DFT results

| Formula | Case | Theory | Remark | Result |
|---|---|---|---|---|
| the aqueous cleavage of the Si-O bond of Si(OSiH3)2(OH)-OSiH3 (a cluster model of SiO2) by HCl | 3 further explicit waters, etchant at 1 mol/L, its parts already together, direct path with no adduct | PBE0-D3(BJ)/SMD//B3LYP-D4 | this method missed its lab check | ΔG of the reactant complex vs. separated reactants (25 °C) 19.3 kJ/mol; Gibbs energy at 25 °C of the activated complex (formation of Si–Cl, rupture of Si–O, 2 hydrogen transfers) taking the separated reactants as zero 95.5 kJ/mol; free energy of the product complex with respect to the isolated reactants at 25 °C 59.8 kJ/mol |
| HF-induced splitting of In(OH)F(H2O)-OIn(OH)2(H2O) (In2O3 model cluster) at its In–O bond with H3O⁺ as co-reactant under aqueous conditions | reactants plus 3 explicit H2O, preformed etchant complex conc. 1 M, incoming group attaches to the metal first | LC-ωPBE-D3(BJ)/SMD//B3LYP-D4 | this method missed its lab check; includes the metal's uptake of water; the metal may hold too few waters; forms with a further bridge, which can be much lower, were left out | ΔG of the reactant complex vs. separated reactants (25 °C) -100.1 kJ/mol; Gibbs energy of activation Δ‡G for TS1 measured from the isolated reactants (formation of the In-F bond, 25 °C) -84.5 kJ/mol; relative Gibbs energy ΔG of the intermediate (bond uncleaved, incoming non-water group bound to the metal, 25 °C, separated reactants as zero) -126.3 kJ/mol; Gibbs free energy of TS2 (In–O bond cleavage) relative to the separated reactants at 25 °C -81.3 kJ/mol; free energy of the product complex with respect to the isolated reactants at 25 °C -91.6 kJ/mol |
| cleavage of the Ta–O bond by aqueous H2PO4⁻ in the TaO(OH)2-OTaO(OH)2 cluster model of Ta2O5 | 3 additional explicit H₂O, etchant at 1 mol L⁻¹, path starting with binding of the new group at the metal center | r²SCAN-D4/SMD//B3LYP-D4 | this method missed its lab check; includes the metal's uptake of water; the metal may hold too few waters; forms with a further bridge, which can be much lower, were left out | ΔG of the reactant complex vs. separated reactants (25 °C) -55.8 kJ/mol; Gibbs energy of activation Δ‡G for TS1 measured from the isolated reactants (formation of the Ta-O bond, 25 °C) -39.3 kJ/mol; Gibbs free energy at 25 °C of intermediate Int1 (after the metal binds a new ligand other than water, before bond cleavage) referenced to the infinitely separated reactants -96.1 kJ/mol; G(TS2) − G(separated reactants) for H transfer at 25 °C -65.9 kJ/mol; free energy of intermediate 2, with the bond unbroken and a new non-aqua ligand on the metal centre, relative to the isolated reactants at 25 °C -74.1 kJ/mol; free energy of the product complex with respect to the isolated reactants at 25 °C -45.8 kJ/mol |
| H3O⁺-assisted cleavage of the Si-Si bond in the silicon model cluster SiH2(SiH3)-SiH3 by HF in water | 3 additional explicit water molecules, 1 M preassociated etchant, direct pathway without adduct formation | ωB97M-V/C-PCM//B3LYP-D4 | this method missed its lab check | ΔG of the reactant complex vs. separated reactants (25 °C) 40.8 kJ/mol; ΔG‡ relative to separated reactants (Si-F forming, Si-Si breaking, 3 H transfers, 25 °C) 159.1 kJ/mol; free energy of the product complex with respect to the isolated reactants at 25 °C -45.6 kJ/mol |
| aqueous oxidation of the Si-Si bond of Si(OSiH3)3-SiH3 (a cluster model of silicon under its native oxide) by peracetic acid | stepwise oxidative pathway, 1 M etchant, 3 added explicit waters | r²SCAN-D4/SMD//B3LYP-D4 | this method missed its lab check | ΔG of the reactant complex vs. separated reactants (25 °C) 26.7 kJ/mol; G_rel of the intermediate (adduct, 25 °C, separated reactants as reference) 57.2 kJ/mol; G(TS2) − G(separated reactants) at 25 °C (TS2: Si–O formation, Si–Si and O–O cleavage, 2 H transfers) 46.8 kJ/mol; free energy of the product complex with respect to the isolated reactants at 25 °C -507.2 kJ/mol |
| the aqueous cleavage of the Si-Si bond of SiH-Si under the dimer of a nine-atom cage cut from Si(100) and capped with H (a cluster model of silicon) by HF2⁻ | 3 further explicit waters, etchant at 1 mol/L, direct path with no adduct | ωB97M-V/SMD//B3LYP-D4 | this method missed its lab check | ΔG of the reactant complex vs. separated reactants (25 °C) 30.9 kJ/mol; relative Gibbs free energy of TS1 (Si-F bond making, Si-Si bond breaking, 25 °C, separated reactants = 0) 108.2 kJ/mol; free energy at 25 °C of the bond-cleaved intermediate with a new group on the centre, relative to the isolated reactants 86.7 kJ/mol; Gibbs free energy change from the isolated reactants to the second transition state (involving 2 H transfers) at 25 °C 106.4 kJ/mol; free energy of the product complex with respect to the isolated reactants at 25 °C -58.0 kJ/mol |
| aqueous oxidation of the Si-Si bond of Si(OSiH3)3-SiH3 (a cluster model of silicon under its native oxide) by H2O2 | concerted oxidation with 3 additional explicit waters, etchant concentration 1 mol L⁻¹ | ωB97M-V/C-PCM//B3LYP-D4 | this method missed its lab check | ΔG of the reactant complex vs. separated reactants (25 °C) 45.3 kJ/mol; Gibbs energy of the transition state relative to the separated reactants (2 Si-O bonds form, Si-Si breaks, O-O breaks and 4 H transfers, 25 °C) 122.7 kJ/mol; free energy of the product complex with respect to the isolated reactants at 25 °C -515.6 kJ/mol |
| aqueous-phase scission of the germanium–silicon bond in GeH3-SiH3 (a molecular model for SiGe) by HF | 3 extra explicit H2O, [etchant] = 1 M, direct route, no adduct | r²SCAN-D4/SMD//B3LYP-D4 | this method missed its lab check | ΔG of the reactant complex vs. separated reactants (25 °C) 26.1 kJ/mol; Gibbs energy at 25 °C of the activated complex (forming Ge···F, breaking Ge···Si, transfer of H) minus that of the isolated reactants 166.6 kJ/mol; free energy of the product complex with respect to the isolated reactants at 25 °C 24.7 kJ/mol |